BiGa₃O₆F₂ [Cmmm, No. 65]; optB86b-vdW; E_form -1.8 eV/atom
Ra₃BiI₃ [Pm3̄m, No. 221]; r2SCAN+rVV10; calculated density 5.60 g/cm3; energy above the lowest-energy combination of other phases 44 meV/atom; cohesive energy of the solid 3.39 eV/atom
Mo₃N₂ [R3̄m, No. 166], Hᵢ; DFT-r2SCAN; difference in total cell magnetic moment (with minus without one interstitial H atom) 0.00 μB
K₂CaZrTe₄ [P2/m, No. 10]; DFT-HSE06; computed minimum direct band gap 0.79 eV; computed fundamental gap including spin–orbit effects 0.56 eV
CaNi₁₂Ge₃As₄ [P6̄, No. 174]; DFT-PBEsol; bulk modulus K 145 GPa
TiAl3-type HfGa₃(101); DFT-r2SCAN; E_surf 1.3 J/m²
ZnSb2F8 [C2/m]; DFT-HSE06; computed minimum direct band gap 5.85 eV
LiZnBeAlSe₄ [Pc, No. 7]; r2SCAN+rVV10; G-modulus 28 GPa; E-modulus 73 GPa
Lu₇RhGe₄O₂₀ [P1, No. 1]; DFT-HSE06; computed Eg 3.7 eV
Cu2ReCl6 [R-3]; DFT-HSE06; computed minimum direct band gap 2.27 eV; computed fundamental gap including spin–orbit effects 2.04 eV
perovskite-type CdVO₃, u: 8.0, double counting: following, kelvin: 600; r2SCAN+DMFT at 600 K with U = 8 eV, paramagnetic; DMFT spectral gap in the paramagnetic state 0.0 eV; DMFT long-time local moment along one axis in the paramagnetic state, maximum over sites 1.00 μB; max. local √⟨m_z²⟩ (DMFT) 1.51 μB
ordered AlSb₀.₂As₀.₈ [I4̄, No. 82]; r2SCAN+rVV10; G-modulus 42 GPa; E-modulus 105 GPa